{"formula": "B19 MoRh", "xc": "PBEsol", "remark": "not checked against measurements; the lattice has imaginary phonons at 295 K in one or more functionals", "λ": 0.498, "λ_tr along the a axis": 0.504, "λ_tr (∥ b)": 0.538, "transport EPC constant λ_tr (c axis)": 0.428, "ω_ln (log-averaged phonon frequency) [meV]": 20.5}
{"formula": "D022 Al₃Nb", "sg": "No. 139", "case": "D022 structure", "xc": "PBEsol", "remark": "not checked against measurements", "λ": 0.0770, "λ_tr along the a axis": 0.0764, "transport EPC constant λ_tr (c axis)": 0.0892, "ω_ln (log-averaged phonon frequency) [meV]": 30.8}
{"formula": "Al₃Ni", "sg": "No. 62", "xc": "RPBE", "remark": "not checked against measurements", "λ": 0.324, "λ_tr along the a axis": 0.300, "λ_tr (∥ b)": 0.327, "transport EPC constant λ_tr (c axis)": 0.315, "ω_ln (log-averaged phonon frequency) [meV]": 22.5}
{"formula": "MgCuSn", "sg": "F-43m", "xc": "RPBE", "remark": "not checked against measurements", "λ": 0.291, "transport lambda from the Eliashberg transport spectral function, 2∫α²_trF(ω)/ω dω": 0.267, "ω_ln (log-averaged phonon frequency) [meV]": 14.1}